Task: estimate the the study of a molecule's splitting in DFT (r2SCAN, on a path from the gas that only a learned potential relaxed) result for a trigonal Ba<sub>6</sub>F<sub>6</sub>OSe<sub>2</sub>(2-1-11) slab [P-31m, #162] (remark: on (2−1−11)).
Answer: r²SCAN barrier height E<sub>b</sub> for dissociative chemisorption of gaseous H<sub>2</sub> 0 eV

Q: What does r²SCAN give for Li3Mg22ZrGe13 [R3]?
A: The E<sub>f</sub> is -0.36 eV/atom.